DFT results

HSE06 ΔSCF on r2SCAN+rVV10 geometries predicts that a surface O atom (bonded to Si, and to Si of the adsorbate; 0.3 Å below the adsorbate-free surface's top heavy atom; one of 2 alike) beside the adsorbed product of the step O-H* + O-SiF3* → (O)2SiF2* + HF (earlier: SiF4 binds at O-H and loses F as HF) on amorphous SiO2 surface at a coverage of 4.1 OH per nm² (adsorbate coverage of 0.69 per nm²) (remark: its lab check passed, but had no case like this; one small patch, and a learned potential made the glass; the surface is metastable, as it has a lower form; the product may have lower forms) has a binding energy Eb of the oxygen 1s level with respect to the vacuum level of the surface without adsorbates (calibrated to one measured line) of 538.88 eV and an O 1s core-level shift with respect to the substrate line of 0.71 eV.